First-principles data

1. alpha-quartz SiO2 (P3221), P on Si's site next to Zr on Si's site, charge 0, spin 1/2, about C1 symmetry, nucleus: O with 1 P at 1.60 Å and 1 Si at 1.63 Å, 1.6 Å from the atom with the most spin: DD-PBE0 on HSE06 geometries (remark: this charge is never the stable one) isotropic part of the ¹⁷O hyperfine tensor -38.3 MHz, A_dip(¹⁷O) (A∥ = A_iso + 2A_dip) -5.50 MHz, electric quadrupole interaction constant eQV_zz/h of O-17 -7.42 MHz, N↑ − N↓ in the atom's Voronoi cell 0.034 electrons
2. monoclinic ZrO2 (P21/c), Cl on O's site next to Mg on Zr's site, charge -2, spin 1/2, on the O site with 3 Zr at a mean 2.09 Å, about C1 symmetry, nucleus: O with 4 Zr at 2.12 to 2.29 Å, 2.12 Å from the atom with the most spin: PBEsol on HSE06 geometries isotropic part of the ¹⁷O hyperfine tensor 2.07 MHz, A_dip(¹⁷O) (A∥ = A_iso + 2A_dip) -5.49 MHz, electric quadrupole interaction constant eQV_zz/h of O-17 -0.29 MHz, N↑ − N↓ in the atom's Voronoi cell 0.064 electrons
3. monoclinic hafnium oxide, F atom occupying an O lattice site neighboring a Si atom occupying a Hf lattice site, charge 0, spin 1/2, on the O site with 3 Hf at a mean 2.08 Å, about C1 symmetry, nucleus: O with 1 Si at 1.72 Å and 3 Hf at 2.19 to 2.37 Å, 1.72 Å from the atom with the most spin: HSE06 isotropic part of the ¹⁷O hyperfine tensor -44.9 MHz, A_dip(¹⁷O) (A∥ = A_iso + 2A_dip) -6.32 MHz, electric quadrupole interaction constant eQV_zz/h of O-17 -3.02 MHz, asymmetry parameter of the electric-field-gradient (EFG) tensor 0.33, N↑ − N↓ in the atom's Voronoi cell 0.042 electrons, s-projected spin magnetization within the atom's PAW sphere 0.005 electrons
4. ordered Hf₀.₅Zr₀.₅O₂ (Pc), Al atom occupying a Hf lattice site neighboring an interstitial H atom, polar orthorhombic phase, Hf and Zr in alternate (001) planes, charge +1, spin 1/2, about C1 symmetry, nucleus: O with 2 Zr at 2.13 to 2.33 Å and 2 Hf at 2.17 to 2.22 Å, 2.75 Å from the atom with the most spin: r2SCAN on HSE06 geometries (remark: a lower, rearranged state exists; in a test radical the isotropic part was over 25% off the all-electron value) isotropic part of the ¹⁷O hyperfine tensor -4.79 MHz, A_dip(¹⁷O) (A∥ = A_iso + 2A_dip) -4.13 MHz
5. hexagonal lanthanum oxide (P3̄m1), F atom occupying an O lattice site neighboring a Sr atom occupying a La lattice site, charge +1, spin 1/2, on the O site with 6 La at a mean 2.73 Å, about C1 symmetry, nucleus: O with 4 La at 2.36 to 2.52 Å, 2.98 Å from the atom with the most spin: PBEsol on HSE06 geometries (remark: a lower, rearranged state exists) isotropic part of the ¹⁷O hyperfine tensor -4.83 MHz, A_dip(¹⁷O) (A∥ = A_iso + 2A_dip) -13.9 MHz, electric quadrupole interaction constant eQV_zz/h of O-17 -2.03 MHz, N↑ − N↓ in the atom's Voronoi cell 0.091 electrons
6. rutile TiO2 (P42/mnm), vanadium (V, which isn't a vacancy) on Ti's site, charge -1, spin 1, about D2h symmetry, nucleus: O with 2 Ti at 1.89 to 1.92 Å and 1 V at 2.01 Å, 2.01 Å from the atom with the most spin, mean of 4 alike: PBEsol on HSE06 geometries isotropic part of the ¹⁷O hyperfine tensor 3.42 MHz, A_dip(¹⁷O) (A∥ = A_iso + 2A_dip) -1.29 MHz, electric quadrupole interaction constant eQV_zz/h of O-17 1.09 MHz, N↑ − N↓ in the atom's Voronoi cell 0.015 electrons
7. β-gallium oxide, Cl atom occupying an O lattice site neighboring a Mg atom occupying a Ga lattice site, charge +1, spin 1/2, on the O site with 3 Ga at a mean 1.91 Å and the Ga site with 6 O at a mean 2.00 Å, about C1 symmetry, nucleus: O with 2 Ga at 1.82 Å and 1 Mg at 1.95 Å, 2.82 Å from the atom with the most spin: PBEsol on HSE06 geometries isotropic part of the ¹⁷O hyperfine tensor -6.37 MHz, A_dip(¹⁷O) (A∥ = A_iso + 2A_dip) -13.8 MHz, electric quadrupole interaction constant eQV_zz/h of O-17 4.25 MHz, N↑ − N↓ in the atom's Voronoi cell 0.089 electrons
8. InGaZnO₄ (IGZO) (P2/m), O monovacancy neighboring an O monovacancy, Ga and Zn ordered in rows, charge +1, spin 1/2, on the O site with 3 In and 1 Zn at a mean 2.12 Å and the O site with 3 In and 1 Zn at a mean 2.12 Å, about C2h symmetry, nucleus: O with 1 Ga at 1.94 Å and 3 In at 2.19 to 2.24 Å, 2.19 Å from the atom with the most spin, mean of 4 alike: DD-PBE0 on HSE06 geometries (remark: this charge is never the stable one) isotropic part of the ¹⁷O hyperfine tensor -20.6 MHz, A_dip(¹⁷O) (A∥ = A_iso + 2A_dip) -2.58 MHz, electric quadrupole interaction constant eQV_zz/h of O-17 -1.53 MHz, N↑ − N↓ in the atom's Voronoi cell 0.020 electrons
9. alpha-alumina, interstitial Ir atom, charge -2, spin 1/2, about C1 symmetry, nucleus: O with 3 Al at 1.81 to 1.92 Å and 1 Ir at 2.31 Å, part of the defect, 2.31 Å from the atom with the most spin: PBEsol on HSE06 geometries (remark: a lower, rearranged state exists) isotropic part of the ¹⁷O hyperfine tensor -96.1 MHz, A_dip(¹⁷O) (A∥ = A_iso + 2A_dip) -28.0 MHz, electric quadrupole interaction constant eQV_zz/h of O-17 -3.92 MHz, N↑ − N↓ in the atom's Voronoi cell 0.173 electrons
10. MgO (Fm-3m), F on O's site next to a vacancy of Mg, charge +1, spin 1, about Cs symmetry, nucleus: O with 6 Mg at 2.05 to 2.14 Å, 5.91 Å from the atom with the most spin: PBEsol on HSE06 geometries (remark: HSE06, which gave the structure, may spread the hole too far) isotropic part of the ¹⁷O hyperfine tensor -0.56 MHz, A_dip(¹⁷O) (A∥ = A_iso + 2A_dip) -3.16 MHz, electric quadrupole interaction constant eQV_zz/h of O-17 -0.62 MHz, N↑ − N↓ in the atom's Voronoi cell 0.040 electrons
11. HfSiO₄ (hafnium silicate) (I4₁/amd), Si on the Hf site neighboring Si on the Hf site, charge -1, spin 1/2, about C1 symmetry, nucleus: O with 2 Si at 1.64 to 2.07 Å and 1 Hf at 2.18 Å, 2.07 Å from the atom with the most spin: DD-PBE0 on HSE06 geometries (remark: this charge is never the stable one) isotropic part of the ¹⁷O hyperfine tensor -53.6 MHz, A_dip(¹⁷O) (A∥ = A_iso + 2A_dip) -10.7 MHz, electric quadrupole interaction constant eQV_zz/h of O-17 3.97 MHz, N↑ − N↓ in the atom's Voronoi cell 0.070 electrons
12. wurtzite ZnO (P63mc), Cu on Zn's site next to Li on Zn's site, charge 0, spin 1, about Cs symmetry, nucleus: O with 1 Cu at 1.85 Å, 2 Zn at 1.97 Å and 1 Li at 2.17 Å, 1.85 Å from the atom with the most spin: PBEsol on HSE06 geometries isotropic part of the ¹⁷O hyperfine tensor -9.91 MHz, A_dip(¹⁷O) (A∥ = A_iso + 2A_dip) -14.5 MHz, electric quadrupole interaction constant eQV_zz/h of O-17 -2.64 MHz, N↑ − N↓ in the atom's Voronoi cell 0.259 electrons
13. rutile tin dioxide (P4₂/mnm), Al atom occupying a Sn lattice site neighboring an Al atom occupying a Sn lattice site, charge -1, spin 1/2, about Cs symmetry, nucleus: O with 1 Al at 1.97 Å and 2 Sn at 2.07 to 2.08 Å, 2.79 Å from the atom with the most spin, mean of 2 alike: HSE06 isotropic part of the ¹⁷O hyperfine tensor -4.20 MHz, A_dip(¹⁷O) (A∥ = A_iso + 2A_dip) -4.13 MHz, electric quadrupole interaction constant eQV_zz/h of O-17 6.25 MHz, asymmetry parameter of the electric-field-gradient (EFG) tensor 0.17, N↑ − N↓ in the atom's Voronoi cell 0.021 electrons, s-projected spin magnetization within the atom's PAW sphere 0.001 electrons